Simulation summary

Q: What does r2SCAN meta-GGA give for Be2Te3Zn (Cc)?
A: The formation energy is -0.49 eV/atom.